compound & symmetry & case & functional & HSE06-calculated migration energy E$_{m}$ of Li_i along the easiest route [eV] \\
\hline
pyrochlore Y$_{2}$Mn$_{2}$O$_{7}$ & - & ion: Li, by: interstitial, directions: 1 & a search for hops corrected in HSE06 (with a learned potential, which alone relaxed some or all structures) & 2.305 \\
orthorhombic ZnGeN$_{2}$ & #33 & ion: Li, by: interstitial, directions: 1 & a search for hops corrected in HSE06 (with a learned potential, which alone relaxed some or all structures) & 1.006 \\
Mg$_{2}$AsN$_{3}$ & #36 & ion: Li, by: interstitial, directions: 1 & HSE06 (on a learned potential's structures, which DFT didn't relax again where its forces were small, with any size correction from that potential's own relaxations, and in HSE06's lattice) & 0.87 \\